crystal & symmetry & system & theory & remark & result & experimental value \\
\hline
CaTaIr & P4/nmm & - & PBEsol & - & bulk modulus B$_{0}$ 89 GPa & - \\
AgAuCuSbTe$_{4}$ & P222 & on the lattice of AgAuCuVTe4 & r2SCAN+SOC & - & average DOS within approximately ±0.2 eV of the Fermi level 0.714 states/eV per atom & - \\
ScAlN$_{2}$ & P4/mmm & at 6 GPa & HSE06 & - & relative volume change -2.396 % & - \\
NaCuAl$_{2}$O$_{4}$ & R$\bar{3}$m & 1 + 1 superlattice & SevenNet-0 (machine-learned potential) & - & mean atomic volume 9.7 Å³ per atom & - \\
CsGeSbBr$_{6}$ & P312 & - & mTASK & - & electron effective mass 1.31 m_0 & - \\
In$_{2}$BiSb & P4mm & - & r2SCAN & doubtful: it relaxed to a cell whose proportions differ from the given one's by over 8% & calculated VBM–CBM gap 0.00 eV & - \\
GeBiTe$_{3}$ & P$\bar{3}$1m & - & HSE06+D3(BJ) & - & calculated VBM–CBM gap 0.82 eV & - \\
SnZnSe$_{2}$ & Cm & - & optB86b-vdW & - & calculated minimum vertical band gap 1.392 eV & - \\
Zr$_{3}$TiN$_{2}$ & Amm2 & - & vdW-DF & - & average DOS within approximately ±0.4 eV of the Fermi level 0.577 states/eV per atom; ΔH$_{mix}$ relative to Zr$_{2}$N (Pnnm) and Ti$_{2}$N (Pnnm) 29.04 meV atom⁻¹ & - \\
ScMnCo4 & F-43m & on the lattice of YMnCo4 & SevenNet-0 (machine-learned potential) & - & wavenumber of the lowest-lying optical phonon at the Brillouin zone centre (negative if imaginary) 101.7 cm^-1 & - \\
β-GaS & - & +2% uniaxial strain along [11-20] & rVV10 & - & wavenumber of the lowest-lying optical phonon at the Brillouin zone centre (negative if imaginary) 23.91 cm^-1 & - \\
Ta2NbC3 & P4/nmm & - & r2SCAN+SOC & - & average DOS within approximately ±0.4 eV of the Fermi level 0.294 states/eV per atom & - \\
MoTi$_{5}$N$_{6}$ & P4/mmm & on the lattice of ZrTi5N6 & r2SCAN & - & average DOS within approximately ±0.4 eV of the Fermi level 0.503 states/eV per atom & - \\
Hg$_{2}$OTe & Cm & - & MACE-MPA-0 (machine-learned potential) & - & bulk modulus B$_{0}$ 43 GPa & - \\
ZrNbMoP$_{3}$ & R3 & - & PBEsol & without LO-TO splitting & top zone-centre optical mode 395 cm^-1 & - \\
Ar & Pm$\bar{3}$n & - & HSE06+D3 & doubtful: two programs disagree under rVV10 & wavenumber of the lowest-lying optical phonon at the Brillouin zone centre (negative if imaginary) 30.04 cm^-1 & - \\
HfMoNi$_{6}$ & P$\bar{6}$m2 & - & HSE06 & without LO-TO splitting & top zone-centre optical mode 273 cm^-1 & - \\
Hf$_{4}$Ni & I4/m & at 6 GPa & r2SCAN & - & mean atomic volume 18.6 Å³ per atom & - \\
RbGeO6I & P312 & - & HSE06 & - & calculated VBM–CBM gap 4.75 eV & - \\
Pb$_{3}$STe$_{2}$ & P$\bar{3}$m1 & - & WC & - & mean atomic volume 30.6 Å³ per atom & - \\
Al$_{5}$P$_{4}$As & Imm2 & - & DD-r2SCANH & - & calculated VBM–CBM gap 2.32 eV & - \\
Ti$_{2}$HfRh$_{3}$ & P4/mmm & - & HSE06 & - & calculated VBM–CBM gap 0.00 eV & - \\
BaAl$_{2}$O$_{4}$ & Ama2 & +2% biaxial strain in the (001) plane & LDA & - & mean electronic dielectric constant ε$_{∞}$ 3.050; isotropically averaged refractive index n(λ → ∞) 1.746 & unstrained BaAl2O4 (P63): refractive index 1.683 (at 589 nm) \\
Cd$_{5}$Se$_{3}$Te$_{2}$ & R3m & +0.75% uniaxial strain along [0001] & MACE-MPA-0 (machine-learned potential) & - & wavenumber of the lowest-lying optical phonon at the Brillouin zone centre (negative if imaginary) 21.95 cm^-1 & - \\